formula; symmetry; case; theory; remark; result
1T-ZrTe2; P-3m1; Ru substituting for Zr, 1 in 9; PBEsol+DMFT; -; "maximum long-time d-shell magnetic moment in the paramagnetic phase 0.260 Bohr magnetons; maximum short-time (τ = 0) d-shell moment 1.450 Bohr magnetons"
La5PtZn4; P4/mmm; -; optB88-vdW; -; DOS near EF (about ±0.2 eV) 0.934 states/eV per atom
Cr3C2; Cmcm; Si substituting for C (6-fold site), 1 in 12; MACE-MPA-0 (machine-learned potential); -; substitution energy 3.3 eV
Ba3WO6 (tribarium tungstate); C2/m; -; r2SCAN meta-GGA; -; "lattice parameter a 10.53 angstrom; b 6.110 angstrom; unit-cell parameter c 6.317 angstrom"
Sc2ZnAl3; P63/mmc; (10-10) surface, 9.2 Å film; r2SCAN meta-GGA; -; DOS near EF (about ±0.2 eV) 0.788 states/eV per atom
V2W; P-3m1; (10-10) surface, 14.7 Å film; HSEsol; -; vacuum work function 4.0 eV
Ru3Pt5; P4/mmm; -; r2SCAN meta-GGA; -; DOS near EF (about ±0.4 eV) 1.249 states/eV per atom
GeSi6C6Sn; Cm; neutral carbon-on-silicon antisite defect (site 1 of 6), simulation box of 28 atoms; DFT (PBEsol); doubtful: it relaxed to a cell whose proportions differ from the given one's by over 8%; DOS near EF (about ±0.4 eV) 0.100 states/eV per atom
D022 niobium trialuminide; -; mercury substitutional on aluminum (site 2 of 2), 1-in-27 replacement; rMS-RPBEl; -; DOS near EF (about ±0.4 eV) 0.220 states/eV per atom
Rb2CdF4; I4/mmm; (001)-oriented surface, film 13.8 angstroms in thickness; HSE06 hybrid DFT; -; surface formation energy 0.2 J m⁻²
PtV2S6; C2/m; two-dimensional crystal, number of layers: 2; HSE06+D3(BJ); -; DOS near EF (about ±0.2 eV) 0.120 states/eV per atom
TiCoAs; Pnma; (010)-oriented surface, film 5.5 angstroms in thickness; r²SCAN+rVV10; -; surface formation energy 2.6 J m⁻²